Simulation summary

Compound, Space group, System, Method, Formation energy [eV/atom]
MgInBr3, C2/m, spin-unpolarized, r²SCAN+U+rVV10, -1.28
ScBC, Pmmm, -, DFT-r2SCAN, -0.59